Calculated properties

Mg3Ni2Mn3O8 (R-3m) by r2SCAN+U -> bulk modulus B 174 GPa
tetragonal La3Si6N11 (P4bm) by PBEsol, quasi-harmonic to first order -> α_c (300 K, PBEsol) 1.8 10⁻⁶/K
cubic lead rhenium oxide Pb3Re3O11 (Pn-3) by r2SCAN -> formation energy -1.51 eV atom⁻¹
tetragonal gallium telluride Ga2Te5 (I4/m), temperature: 300 by r2SCAN+rVV10 -> highest principal lattice thermal conductivity (LTC) at 300 K from an r2SCAN phonon BTE calculation 4.28 W/mK, isotopically pure average lattice thermal conductivity at 300 K (r2SCAN, BTE) 3.16 W/mK, relative weight of four-phonon processes in the scattering of heat-conducting phonons at 300 K (r2SCAN Boltzmann transport) 7.4 %, mean free path above which phonons carry half of the heat at 300 K (Boltzmann transport, r²SCAN) 54.8 nm, lattice contribution to the thermal conductivity along a at 300 K (Boltzmann transport, r2SCAN functional) 2.52 W/mK, b-axis κ_l at T = 300 K obtained by solving the BTE with the r²SCAN functional 2.52 W/mK